Simulation summary

compound & space group & system & theory & remark & N_p↑ − N_p↓ in the atom's PAW sphere [electrons] \\
\hline
monoclinic HfO2 & - & oxygen-site vacancy next to indium on the hafnium site, charge 0, spin 1/2, on the O site with 3 Hf at a mean 2.08 Å, about C1 symmetry, nucleus: O with 3 Hf at 2.10 to 2.21 Å and 1 In at 2.29 Å, 2.29 Å from the atom with the most spin & HSE06 hybrid DFT & this charge is never the stable one & 0.015 \\
α-quartz SiO2 & P3_221 & nitrogen on the oxygen site next to boron on the silicon site, charge -1, spin 1/2, about C1 symmetry, nucleus: O with 1 B at 1.47 Å and 1 Si at 1.58 Å, 2.43 Å from the atom with the most spin & HSE06 hybrid DFT & - & 0.019 \\
α-Al2O3 & - & yttrium on the aluminum site, charge +1, spin 1/2, about C1 symmetry, nucleus: O with 3 Al at 1.88 to 1.99 Å, with the most spin & HSE06 hybrid DFT & - & 0.550 \\